crystal	system	functional	remark	d_1,2 (cation layers numbered from the surface, mean of both surfaces) [Å]	d_2,3 (cation layers numbered from the surface, mean of both surfaces) [Å]	d_3,4 (cation layers numbered from the surface, mean of both surfaces) [Å]	d_4,5 (cation layers numbered from the surface, mean of both surfaces) [Å]
freestanding (112)-oriented tetragonal HfO₂ (P42/nmc) thin film with a thickness of 8 cation layers	reference cell for hkl: 3.6 × 3.6 × 5.2 Å, adsorbate loading per face: 5 H₂O per 36 Å²	r2SCAN+rVV10	not checked against measurements; the film left that phase as it relaxed, and what it became depends on the search	1.609	2.025	1.597	2.032
substrate-free ZrO₂ film 8 cation layers thick, cut parallel to the (001) plane of the monoclinic P21/c crystal	exchange of one O for 2 F on both faces, 2 per face per 27 Å² cell	r2SCAN+rVV10	not checked against measurements	2.622	2.593	2.604	2.605
substrate-free Hf₀.₅Zr₀.₅O₂ film 8 cation layers thick, cut parallel to the (1̄01) plane of the monoclinic P21/c crystal	alternate-plane Hf/Zr ordering, ε_biaxial = +1.5%, bare surfaces	r2SCAN+rVV10	not checked against measurements	1.702	1.816	1.977	1.852